Calculated properties

1. monoclinic ZrO2, calcium–vacancy defect pair (Ca(Zr)–V(O)), charge +1, spin 1/2, on the O site with 3 Zr at a mean 2.09 Å, about C1 symmetry, nucleus: Zr with 7 O at 2.05 to 2.25 Å, 2.25 Å from the atom with the most spin: DD-PBE0 on HSE06 geometries (remark: this charge is never the stable one; the isotropic part is numerically unsure by about 3 MHz; the isotropic part lacks core polarization) ⁹¹Zr isotropic hyperfine coupling constant 9.66 MHz